Q: What does RPBE ΔSCF on r2SCAN+rVV10 geometries give for a surface Ru atom (bonded to 6 Al and 4 Ru, and to 2 F of the adsorbate; 0.1 Å above the adsorbate-free surface's top heavy atom) beside reacted CF3 (split into CF (on Ru) and 2 × F (on Al and Ru)) on pristine RuAl(110) (adsorbed at a surface density of 1.00 × 10¹⁴ per cm²) (remark: its lab check passed, but had no case like this; other products may be lower)?
A: The ruthenium 3d5/2 core-electron binding energy shift (ΔCEBE) from the same level in the substrate is -0.13 eV.